First-principles data

TaNb2 in Cmmm; r²SCAN; Re εr at 633 nm wavelength: -2.5; imaginary part of the dielectric function at 633 nm: 13
TiNbO4 in Cmmm; r2SCAN+U; Re εr at 633 nm wavelength: 2.3; imaginary part of the dielectric function at 633 nm: 1.3